{"formula": "β-GeS₂", "sg": "P2₁/c", "case": "nitrogen atom occupying a sulfur lattice site, on the 4e position, fractional coordinates 0.07, 0.17, 0.6", "xc": "r2SCAN+rVV10 with HSE06 band edges", "unpaired electrons (charge +3)": 0.00, "unpaired electrons (charge +1)": 0.00, "unpaired electrons (charge 0)": 1, "unpaired electrons (charge -1)": 0.00}